## Pd₇AsP₂ (I4/mmm)
r2SCAN meta-GGA results
ωp: 3.70 eV
root-mean-square Fermi velocity: 3.93 ×10⁵ m/s
electrical resistivity times electron MFP: 17.0 ×10⁻¹⁶ Ω m²
smallest intraband plasma frequency: 1.54 eV
maximum plasma energy ħω_p: 4.40 eV
resistivity–mean free path product along the best axis: 12.1 ×10⁻¹⁶ Ω m²

## Mg₁₄CoNi (Amm2)
r2SCAN meta-GGA results
μ_0M_s: 0.056 T
DOS spin polarization at EF: 1 %

## Tl₂CeSb₂S₆ (C2/m)
r2SCAN+rVV10 shifted to the HSE06 gap results
n(589 nm) nearly ⊥ ab: 3.34
principal refractive index at 589 nm (7° from a): 3.93
nb(589 nm): 4.23

## Ba5As2O2 (Ima2)
HSE06 hybrid DFT results
calculated bandgap: 1.74 eV

## Tl3Zn2VF9 (P-3m1)
r2SCAN+U results
number of 6s electrons per thallium atom in filled states: 1.9
occupied Tl 6s band center relative to the valence band maximum: -4.49 eV
number of 6p electrons per thallium atom in filled states: 0.5
occupied Tl 6p band center relative to the valence band maximum: -6.10 eV
number of 3d electrons per zinc atom in filled states: 10
occupied Zn 3d band center relative to the valence band maximum: -6.52 eV

## Mg₃Cu₁₃ (P4mm)
r2SCAN meta-GGA results
absorption cross section per unit volume of a small sphere in water from 400 to 700 nm: 28 μm²/μm³
absorption cross section per unit volume of a small sphere in water from 700 to 1350 nm: 0.96 μm²/μm³

## Ca₂CoSbO₆ (P2₁/m), Sb-121 Moessbauer spectrometry
r2SCAN meta-GGA results
Sb isomer shift δ (vs. InSb): 8.13 mm/s
Sb quadrupole coupling constant: -4.82 mm/s
EFG Vzz (Sb): 11.0 ×10²¹ V/m²
Sb-site field-gradient asymmetry parameter: 0.21

## BaCa2LaCo (P4/mmm)
r2SCAN meta-GGA results
Ca quadrupolar coupling constant CQ (absolute value): 4.93 MHz
frequency of the uppermost Ca NQR line: 1.05 MHz
EFG Vzz (La): -0.26 ×10²¹ V/m²
La-site field-gradient asymmetry parameter: 0.00
La quadrupolar coupling constant CQ (absolute value): 1.30 MHz
frequency of the uppermost La NQR line: 0.278 MHz

## Bi3AlMo2O12 (C2/c)
r2SCAN meta-GGA results
stiffness matrix element C11: 176 GPa
stiffness matrix element C12: 47.7 GPa
stiffness matrix element C13: 54.5 GPa
stiffness matrix element C22: 121 GPa
stiffness matrix element C23: 51.6 GPa
stiffness matrix element C33: 177 GPa

## NaYbMo₂O₈ (I4̄)
r2SCAN shifted to the HSE06 gap results
static index of refraction (electronic only): 1.97
optical dielectric constant: 3.89
real refractive index (589 nm): 2.00
optical anisotropy Δn in the long-wavelength limit: 0.061
birefringence at 589 nm: 0.064
Abbe number (νd): 44

## Ti₂TaMn₂ (Cmcm)
r2SCAN meta-GGA results
cell volume per atom: 14.2 Å3/atom

## Ti3Pd6Sn (P-1)
r2SCAN meta-GGA results
number of 3d electrons per titanium atom in filled states: 2.7
Ti 3d-band center vs. EF (occupied states): -2.09 eV
number of 4d electrons per palladium atom in filled states: 9.3
Pd 4d-band center vs. EF (occupied states): -3.64 eV
number of 5s electrons per tin atom in filled states: 1.4
Sn 5s-band center vs. EF (occupied states): -8.13 eV

## C2H6KN4O4P (Fdd2)
HSE06 hybrid DFT results
calculated direct gap Eg^dir: 7.01 eV
calculated energy gap including spin-orbit interaction: 6.97 eV

## Y7Ga2Te2 (Imm2)
r2SCAN meta-GGA results
stiffness matrix element C11: 95.9 GPa
stiffness matrix element C12: 47.6 GPa
stiffness matrix element C13: 41.5 GPa
stiffness matrix element C22: 99.8 GPa
stiffness matrix element C23: 39.3 GPa
stiffness matrix element C33: 94.1 GPa

## Ag₄Au₈Ga (Pmm2)
r2SCAN meta-GGA results
mean Bader basin volume V_Bader of Ag: 16.6 Å³
mean Bader basin volume V_Bader of Au: 19.6 Å³
mean Bader basin volume V_Bader of Ga: 16.4 Å³

## SrIrIn₂Ga₂ (Pmma)
r2SCAN meta-GGA results
absorptive part ε2 of the interband dielectric function averaged from 800 to 2500 nm: 18